DFT results

crystal	symmetry	system	expt.	method	result
TiCo7	Fm-3m	-	-	r2SCAN	shear modulus 101 GPa; Young's modulus 257 GPa
BaBi2O5	#63	-	-	r2SCAN	net magnetic moment 0.0 μB/atom
Co2MnGe	P4/mmm	-	Co2MnGe (Fm-3m): saturation moment per atom = 1.27 μB (low temperature compared to Tc, SQUID magnetometry)	r2SCAN	net magnetic moment 1.2 μB/atom
FeGa2O4	#74	-	-	HSE06	net magnetic moment 0.0 μB/atom
Pd5Ag2Bi (116)	#139	-	-	r2SCAN	work function 4.6 eV
Na5Hf2F13	#12	-	-	r2SCAN	formation energy -3.6 eV/atom
NiTeO4	#14	-	-	HSE06	net magnetic moment 0.0 μB/atom
Ba2YGaTe5	#36	-	-	r2SCAN+rVV10	shear modulus 17 GPa; Young's modulus 44 GPa
Sr16V7SiO32	P-1	-	-	r2SCAN+U	largest atomic moment 0.78 μB; magnetisation 0.00 T; lead of parallel spins over the best other order -9 meV per magnetic atom
Ti3ON	#44	-	-	LDA	net magnetic moment 0.0 μB/atom
BiSb3Te6	#166	-	-	r2SCAN+rVV10	net magnetic moment 0.0 μB/atom
molybdenum ferrite	#74	-	-	r2SCAN	volume 11 Å³/atom
MnPt2Cu5 (201)	#55	-	-	r2SCAN	adsorption energy of H2O by r2SCAN -0.65 eV; adsorption energy of NH3 by r2SCAN -0.97 eV; adsorption energy of H2O less that of NH3 by r2SCAN 0.322 eV
Au3In20MoSe32	#8	-	-	r2SCAN+rVV10	density 5.85 g/cm³; energy above competing phases 86 meV/atom; cohesive energy 3.36 eV/atom; states at Fermi level 0.00 per eV per atom
ZrMnSi (101)	#62	slab: large	-	r2SCAN	adsorption energy of N by r2SCAN -2.53 eV; adsorption energy of O by r2SCAN -3.08 eV; adsorption energy of N less that of O by r2SCAN 0.547 eV
ZnInAlO4 (10-14)	#160	-	-	r2SCAN	surface energy 1.4 J/m2